Simulation summary

formula	symmetry	system	functional	calculated energy gap [eV]
PdPbF6	R-3	(0001) biaxial strain, ε = -1%	GW (G0W0@HSE06)	5.3
Sn2Pb4SiO8	I-4m2	-	SOGGA11	1.9